Task: estimate the r2SCAN with HSE06 band edges result for the point defect N_O in β-Ga2O3 (Wyckoff letter i, multiplicity 4, first shell of 3 Ga, mean neighbour distance 1.87 Å, atoms exchanged with the pure elements) (remark: not checked against measurements).
Answer: formation energy ΔE_f with the Fermi level at the center of the bandgap 4.35 eV and energetically most favorable charge state, Fermi level halfway between VBM and CBM 0.00 e

Q: What does LAK give for Ru2P (space group Pnma) (r2SCAN structure, axes b < a < c)?
A: The ρλ along the a axis at constant λ is 18.6 ×10⁻¹⁶ Ω m², the ρλ along the b axis at constant λ is 27.5 ×10⁻¹⁶ Ω m², the resistivity–mean free path product for transport along c, constant-λ approximation is 23.0 ×10⁻¹⁶ Ω m² and the ρλ (constant λ, from direction-averaged σ) is 22.5 ×10⁻¹⁶ Ω m².

Q: What does r2SCAN + defect scattering theory give for the point defect V_Ti in Ti5Si3 (space group P63/mcm) (crystallographic position 6g, occupied by Ti in the ideal crystal) (remark: not checked against measurements; only the initial slope, as a whole at.% may add far less)?
A: The Δρ_0,avg/c in the dilute limit is 63.9 μΩ cm per at.%, the residual resistivity increase per at.% of defects along [100], dilute limit is 80.2 μΩ cm per at.% and the residual resistivity increase per at.% of defects along [001], dilute limit is 31.5 μΩ cm per at.%.

Q: What does PBEsol give for SiC (space group P63mc) (4H polytype, uniaxial strain perpendicular to (11-20), fixed lateral lattice parameters)?
A: The σ_true (tension, ε = 18%) is 52.1 GPa, the σ_true (tension, ε = 21%) is 54.8 GPa, the σ_true (tension, ε = 24%) is 56.4 GPa, the σ_true (tension, ε = 27%) is 57.0 GPa, the σ_true (tension, ε = 30%) is 56.7 GPa and the σ_true (tension, ε = 33%) is 55.7 GPa.

Task: estimate the LAK on r2SCAN geometries result for an O atom (neighbours Ga at 1.85 Å (which has 4 O), Ga at 1.85 Å (3 O), In at 2.19 Å (4 O); 2.29 Å from the defect) at an O vacancy holding one H (charge 0; as H on metal; the missing O was bonded to 2 In, 1 Ga and 1 Zn; nearest metals In at 1.9 Å, Zn at 2.0 Å, Ga at 2.6 Å, In at 2.6 Å and Zn at 3.0 Å) in amorphous oxide with a metal composition of In:Ga:Zn = 1:3:6 (remark: a learned potential made the glass; this form is never the stable one in HSE06).
Answer: s-orbital spin population in the atom's PAW sphere 0.005 electrons and spin-up minus spin-down p occupancy of the atom's PAW sphere 0.046 electrons

Task: estimate the r2SCAN+rVV10 result for bis(1-dimethylamino-2-methyl-2-propoxo)nickel adsorbed on bare Cu(111) (non-dissociative adsorption, θ = 0.67 nm⁻²) (remark: partly dissociated, with a bond stretched by over 18%).
Answer: shortest Ni(adsorbate)-Cu(surface) bond length 2.40 Å, shortest N(adsorbate)-Cu(surface) bond length 2.25 Å, shortest O(adsorbate)-Cu(surface) bond length 1.97 Å, largest Ni-N bond length change, adsorbed minus free molecule 1.785 Å, largest Ni-O bond length change, adsorbed minus free molecule 0.035 Å and largest C-O bond length change, adsorbed minus free molecule 0.034 Å

Task: estimate the PBEsol on r2SCAN+rVV10 geometries result for a free-standing (201) film of 8 cation layers cut from antipolar orthorhombic (Pbca) ZrO2 (indexed on a 10.1 × 5.3 × 5.1 Å cell, with 3 H2O taken up on each face per 75 Å² cell) (remark: not checked against measurements; sensitive to the arrangement of H).
Answer: absolute electrostatic potential energy difference between the vacuum regions on either side of the slab 0.00 eV

Task: estimate the r2SCAN+rVV10 result for a shorted capacitor of polar (Pca21) Hf0.5Zr0.5O2 (001) between Ti-ended TiN(111) electrodes (4 cation planes thick, ordered alloy, rock-salt TiN strained to fit the film, abrupt single-domain model, polarization counted from cubic fluorite) (remark: not checked against measurements).
Answer: min. principal electrode strain for lattice matching to the film (tensile > 0) 1.2 % and highest eigenvalue of the in-plane strain tensor of the electrode matched to the film (tension positive) 1.4 %